Crystal; Symmetry; Method; Result; experiment
Ga6 Ir5 Ni1; P2/m; r²SCAN; "width of hyperbolic range 0.00 eV; mean interband ε2 from 800 to 2500 nm 31"; -
Au2 Cd2 Cu1 In1 Y3; Amm2; r²SCAN; states at Fermi level with spin-orbit coupling 0.58 per eV per atom; -
Ti2RhPtCu2Al2; P-4m2; r²SCAN; "interband ε2 (3 eV) 12; interband ε2 (5 eV) 12"; -
Bi2 Cr1 O6; Aea2; HSE; calculated band gap 2.6 eV; Bi2 Cr1 O6 (phase not stated): band gap = 2.05 eV
PbTiO3; P2/c; r²SCAN; "mean Bader charge (Pb) 1.40 e; mean Bader charge (Ti) 2.25 e; mean Bader charge (O) -1.22 e"; -
KNa3Ag2P2; Pm; r²SCAN; "electron density of states mass 0.35 m_e; effective density of conduction states at 300 K 5.3e+18 per cm³; distance to the next conduction band 0.46 eV; hole mass 1.0 m_e; hole density of states mass 1.4 m_e; effective density of valence states at 300 K 4.3e+19 per cm³"; -
Br12 Os2 Tl5; P-1; r2SCAN+rVV10; net spin moment (with spin-orbit coupling) 0.70 μB per formula unit; -
Ag1 B2 F8 Na1; R-3; HSE; calculated band gap 6.1 eV; -